{"compound": "vacancy-ordered double perovskite Rb2PtCl6", "space_group": "Fm-3m", "system": "+1% biaxial strain in the (001) plane, other dimensions held", "method": "PBEsol", "elastic strain energy [meV/atom]": 0.498, "direction-averaged in-plane stress σ_ip (positive for tension) [GPa]": 0.288}
{"compound": "CrV3P4", "space_group": "Pm", "system": "-2% biaxial strain in the (001) plane", "method": "PET-MAD-S 1.6 (machine-learned potential)", "elastic strain energy [meV/atom]": 10.18, "direction-averaged in-plane stress σ_ip (positive for tension) [GPa]": -6.609}
{"compound": "Ce2 Fe3 Ge9 La1", "space_group": "Fmm2, no. 42", "system": "ε_biax = +1.5% in the (001) plane", "method": "PET-OMat-S (machine-learned potential)", "elastic strain energy [meV/atom]": 4.697, "direction-averaged in-plane stress σ_ip (positive for tension) [GPa]": 2.590}
{"compound": "Ga6 In1 P4 Sb3", "space_group": "Cm, no. 8", "system": "under uniaxial strain of +1.5% in the [010] direction", "method": "PBEsol", "elastic strain energy [meV/atom]": 1.527, "σ (uniaxial, tension positive) [GPa]": 1.419}
{"compound": "M'-YTaO4", "system": "+2.4% shear deformation between [100] and [010]", "method": "PBEsol", "elastic strain energy [meV/atom]": 1.585, "σ_shear [GPa]": 1.749}
{"compound": "CF5NS2", "space_group": "P-1", "system": "+2% biaxial strain in the (100) plane, other dimensions held", "method": "rev-vdW-DF2", "elastic strain energy [meV/atom]": 0.550, "direction-averaged in-plane stress σ_ip (positive for tension) [GPa]": 0.348}
{"compound": "SrYAgSe3", "space_group": "Cmcm", "system": "+1% biaxial strain in the (100) plane", "method": "MACE-MPA-0 (machine-learned potential)", "elastic strain energy [meV/atom]": 1.283, "direction-averaged in-plane stress σ_ip (positive for tension) [GPa]": 0.777}
{"compound": "Ge1 Ir2 Si1 Zr1", "space_group": "I4mm, no. 107", "system": "-4.5% strain along [001], no Poisson relaxation", "method": "PET-MAD-S 1.6 (machine-learned potential)", "elastic strain energy [meV/atom]": 40.16, "σ (uniaxial, tension positive) [GPa]": -17.97}